First-principles data

A freestanding sheet of Ge2CrWTe6 was studied in PET-OMat-S (machine-learned potential) (remark: doubtful: the cell and its end members may not have kept one structure), where its mixing enthalpy ΔH_mix with respect to GeCrTe3 and GeWTe3 in the same 2D structure equals 0.976 meV atom⁻¹.